Crystal; Space group; Case; Functional; Remark; Result
NaKSeO4; I-4, No. 82; -; DSH; -; calculated lowest direct band-gap energy E_dir 9.521 eV
ordered MgSe0.5Te0.5; R-3m, No. 166; -; WC; without LO-TO splitting; highest optical phonon frequency at Γ 309 cm-1
ordered CdS0.4Te0.6; Imm2, No. 44; -; Stillinger-Weber (force field); -; "GH 25.63 GPa; aggregate Young's modulus Y (VRH) 65.41 GPa; Poisson's ratio (Voigt–Reuss–Hill average) 0.276; polycrystalline longitudinal elastic wave velocity vl 3.854 km s⁻¹; transverse sound velocity vt of the polycrystalline aggregate 2.144 km s⁻¹; elastic Debye temperature θD 228.7 K"
magnesium cadmium sulfide (MgCd2S3); P-3m1, No. 164; -1.5% equibiaxial strain in (0001); PET-OMAD-S (machine-learned potential); -; "direction-averaged lattice contribution to the thermal conductivity at 300 K 2.161 W m-1 K-1; lattice contribution to the thermal conductivity normal to the c axis at 300 K 2.229 W m-1 K-1; c-axis lattice thermal conductivity at 300 K 2.025 W m-1 K-1; isotopically pure lattice thermal conductivity κ_pure at 300 K, averaged over x, y and z 2.171 W m-1 K-1"
scandium ruthenium silicide (Sc3Ru2Si); P4/mmm, No. 123; -; PET-OMat-S (machine-learned potential); -; "GH 58.96 GPa; aggregate Young's modulus Y (VRH) 152.8 GPa; C11 200.4 GPa; C12 92.75 GPa; C13 84.22 GPa; C33 199.9 GPa"
barium calcium fluoride (Ba2CaF6); Immm, No. 71; -; SevenNet-0 (machine-learned potential); -; cell volume per atom 18.4 Å3/atom
CoNi3Pt2 intermetallic; P3m1, No. 156; -; HSEsol; -; cell volume per atom 12.5 Å3/atom
HfSiC2; P3m1, No. 156; -; BLYP; -; electron effective mass m* 0.35 m_e
half-Heusler lithium magnesium nitride; -; -; DFT (LDA); -; cell volume per atom 9.9 Å3/atom
Rb2NbCl3F; Immm, No. 71; -; SCAN+rVV10; -; density of electronic states g(E) within roughly 0.2 eV on either side of the Fermi level 0.670 states/eV per atom
hafnium zirconium tin arsenide (HfZrSn2As2); P4mm, No. 99; -; vdW-DF-cx; -; formation energy -0.56 eV atom⁻¹
Al3P2As; C222, No. 21; at p = 3 GPa; DFT-r2SCAN; -; calculated energy gap 1.62 eV